{"compound": "α-cristobalite SiO₂(101) with a single-silanol density of 4.9 nm⁻²", "system": "band of the O-H stretch of weakly hydrogen-bonded OH bonded to Si (the lower in wavenumber of 2 such; one mode per cell) at the reacting site before the step O-HfCl3* + O → O-HfOCl2* + Cl (earlier: HfCl4 binds at O-H and loses Cl as HCl), 1.6 nm² cell", "method": "rev-vdW-DF2", "remark": "such values missed their lab check in r2SCAN+rVV10", "ω_harm [1/cm]": 3555}